Simulation summary

At the HSEsol level, ZnBeSe2 (Pmc21) shows a calculated direct gap E$_{g}$^dir of 3.29 eV, a calculated band gap with SOC of 3.22 eV, a volumetric mass density of 4.96 g/cc and an energy relative to competing phases of 30 meV/atom.